Computed values

Formula & Space group & System & Method & Remark & Result \\
\hline
diamond cubic Si & Fd-3m & Se on Si's site next to a vacancy of Si, charge +1, spin 1/2, about Cs symmetry, nucleus: Se with 3 Si at 2.43 to 2.44 Å, part of the defect, 3.9 Å from the atom with the most spin & HSE06 & - & spin-up minus spin-down electron count in the atom's Voronoi cell 0.009 electrons; net s-electron spin within the atom's projector augmented-wave sphere 0.001 electrons; p contribution to the site's PAW-sphere spin magnetisation 0.001 electrons; d-orbital spin population in the atom's PAW sphere 0.001 electrons \\
diamond (C) & - & $\mathrm{V_{C}}$–$\mathrm{H_{i}}$ center, charge 0, spin 3/2, about C3v symmetry, nucleus: C with 4 C at 1.53 to 1.55 Å, 2.39 Å from the atom with the most spin, mean of 9 alike & r2SCAN on HSE06 geometries & a state with opposed spins is lower; not HSE06's ground state & spin-up minus spin-down electron count in the atom's Voronoi cell 0.044 electrons \\
4H-SiC & - & point defect $\mathrm{V_{C}}$, 4H polytype, charge +1, spin 1/2, on the quasi-cubic site of C, about Cs symmetry, nucleus: Si with 3 C at 1.85 to 1.90 Å, with the most spin & DD-PBE0 on HSE06 geometries & - & spin-up minus spin-down electron count in the atom's Voronoi cell 0.184 electrons \\
alpha-quartz SiO$_{2}$ & No. 154 & $\mathrm{C_{Si}}$–$\mathrm{P_{Si}}$ center, charge 0, spin 1/2, about C1 symmetry, nucleus: C with 3 O at 1.35 to 1.37 Å, part of the defect and with the most spin & r2SCAN on HSE06 geometries & this charge is never the stable one & spin-up minus spin-down electron count in the atom's Voronoi cell 0.664 electrons \\
monoclinic HfO$_{2}$ & No. 14 & point defect $\mathrm{W_{Hf}}$, charge +1, spin 1/2, about C1 symmetry, nucleus: W with 7 O at 1.91 to 2.21 Å, part of the defect and with the most spin & r2SCAN on HSE06 geometries & - & spin-up minus spin-down electron count in the atom's Voronoi cell 0.746 electrons \\
β-Si$_{3}$N$_{4}$ & - & $\mathrm{C_{Si}}$–$\mathrm{V_{N}}$ center, charge -2, spin 1/2, on the N site with 3 Si at a mean 1.74 Å, about C1 symmetry, nucleus: Si with 3 N at 1.80 to 2.03 Å and 1 C at 1.97 Å, 1.97 Å from the atom with the most spin & PBEsol on HSE06 geometries & - & spin-up minus spin-down electron count in the atom's Voronoi cell 0.026 electrons \\
sinoite (Si$_{2}$N$_{2}$O) & - & point defect $\mathrm{Cu_{Si}}$, charge -2, spin 1/2, about C1 symmetry, nucleus: Si with 1 O at 1.63 Å and 3 N at 1.65 to 1.74 Å, 2.98 Å from the atom with the most spin & PBEsol on HSE06 geometries & - & spin-up minus spin-down electron count in the atom's Voronoi cell 0.005 electrons \\